Simulation summary

MnH2 (manganese dihydride) (Fm-3m, #225); PBEsol; density of states within about 0.4 eV of the Fermi level 0.392 states/eV per atom; spin polarisation near the Fermi level -26.91 %; shear modulus (Hill average) 55.88 GPa; Young's modulus (Hill average) 147.9 GPa; largest spin moment on one atom 2.465 μB; Poisson's ratio (Hill average) 0.324
Hf3SnSe8 (R-3m, #166); LDA; density of states within about 0.4 eV of the Fermi level 0.228 states/eV per atom
Ba4Sn2Bi5 (P2/m, #10); r²SCAN+SOC; density of states within about 0.4 eV of the Fermi level 0.445 states/eV per atom
NbZr3Se6Te2 (P3m1, #156); OFR2; density of states within about 0.4 eV of the Fermi level 0.503 states/eV per atom
Pt2PdSe6 (P-31m), P-31m order with 67% unlike pairs; optB88-vdW; density of states within about 0.4 eV of the Fermi level 0.297 states/eV per atom
Y4SnPTe2 (Imma, #74); HSE03; density of states within about 0.4 eV of the Fermi level 0.242 states/eV per atom
C5H6N2Se4 (P-1, #2), P = 6 GPa; HSE06+D3(BJ); density of states within about 0.4 eV of the Fermi level 0.048 states/eV per atom
TaNbCo4 (P63mc, #186), alternating spin-up and spin-down (11-20) planes; PBEsol; density of states within about 0.4 eV of the Fermi level 1.461 states/eV per atom; spin polarisation near the Fermi level -1.29 %; largest spin moment on one atom 0.068 μB; energy relative to the ferromagnetic start -0.02 meV per Co atom
RuAuCd2In2 (P4/mmm); HSE12s (remark: doubtful); density of states within about 0.4 eV of the Fermi level 0.420 states/eV per atom
Ba3NiRu2Ir3As6 (F222), +2.4% biaxial strain in the (100) plane; PBEsol; density of states within about 0.4 eV of the Fermi level 0.608 states/eV per atom; energy relative to the unstrained cell 11.61 meV/atom; mean in-plane stress, positive in tension 3.530 GPa
CaRhAs (P213, #198), P = 2 GPa; PBEsol; density of states within about 0.4 eV of the Fermi level 0.343 states/eV per atom
Sc2Ti2BiSb (Cmcm, #63); r²SCAN+SOC; density of states within about 0.4 eV of the Fermi level 1.067 states/eV per atom
Fe3B (triiron boride) (I-42m, #121); PBEsol; density of states within about 0.4 eV of the Fermi level 0.913 states/eV per atom; spin polarisation near the Fermi level 2.03 %; largest spin moment on one atom 1.837 μB
SrMnIrAs2 (F222, #22), +0.8% [001] uniaxial strain; PBEsol; density of states within about 0.4 eV of the Fermi level 0.531 states/eV per atom; largest spin moment on one atom 2.466 μB; energy relative to the unstrained cell 0.156 meV/atom; uniaxial stress, positive in tension 0.365 GPa
Mo2S2SeTe (P21/m); BEEF-vdW; density of states within about 0.4 eV of the Fermi level 0.310 states/eV per atom
Ti3O (R32, #155), P = 6 GPa; r2SCAN; density of states within about 0.4 eV of the Fermi level 0.649 states/eV per atom